Computed values

Formula & Space group & Case & Theory & Remark & Result \\
\hline
a-InGaZnO$_4$ model prepared by cooling at 3 K/ps & - & Zn atom (neighbours O at 1.87, 1.95, 2.02 and 2.13 Å; nearest metal Ga at 2.71 Å), defect-free, quenched sample 2 & LAK ΔSCF on r2SCAN geometries & not checked against measurements; a learned potential made the glass & ΔE$_B$(Zn 2p) with respect to the pristine-film Zn average 0.39 eV \\
SiHMe3 adsorbed on amorphous SiO2 with 4.1 OH per nm² & - & coverage 0.69 per nm², intact & rev-vdW-DF2//r2SCAN+rVV10 & the same calculation in r2SCAN+rVV10 missed its lab check; one small patch, and a learned potential made the glass; the surface is metastable, as it has a lower form & binding energy to the surface (negative if bound) -0.63 eV \\
monoclinic HfO2 & P21/c & Fe on Hf's site, charge -1, spin 5/2, about C1 symmetry, nucleus: O with 3 Hf at 2.11 to 2.19 Å and 1 Fe at 2.30 Å, 2.3 Å from the atom with the most spin & PBEsol on HSE06 geometries & - & isotropic ¹⁷O HFCC -7.20 MHz; b(¹⁷O) in A∥ = a + 2b -1.93 MHz; electric quadrupole interaction constant eQV_zz/h of O-17 -1.21 MHz; site spin magnetisation (Voronoi-cell integration) 0.057 electrons \\
bare Ru(0001) substrate & - & ordered monolayer of the phosphonic acid C6H7O3P (R-PO(OH)2 → RPO3H* + ½ H2, R = phenyl), 4.54 molecules per nm², 2 per cell & optB88-vdW on rev-vdW-DF2 geometries & this kind of calculation missed its lab check; such changes were mostly too negative; noisy by about 0.05 eV & work function shift relative to the uncoated surface -2.74 eV \\
Mo(110) with half a monolayer of O adsorbed at three-fold hollows in a (2×1) pattern & - & F atom (bonded to 3 Mo of the surface; one of 2 alike) of reacted XeF2 (split into Xe (with no bond to the surface) and 2 × F (on Mo)), coverage 0.89 per nm² & RPBE ΔSCF on r2SCAN+rVV10 geometries & its lab check passed, but had no case like this; other products may be lower & F 1s core-level binding energy relative to E$_F$ (calibrated against one experimental peak) 684.32 eV \\